compound, space group, system, theory, highest power factor over relaxation time (300 K) [×10¹⁰ W/(m K² s)], highest power factor over relaxation time (600 K) [×10¹⁰ W/(m K² s)], highest power factor over relaxation time (900 K) [×10¹⁰ W/(m K² s)]
TeO₃, #62, hole transport, r²SCAN + SOC, 18, 31, 34